Calculated properties

With PBEsol, we obtain for In substituting for Sn in Y5Ga2Sn (space group Fmmm) (1 in 4) (remark: doubtful: it relaxed to a cell whose proportions differ from the given one's by over 8%) a density of states within about 0.4 eV of the Fermi level of 1.072 states/eV per atom.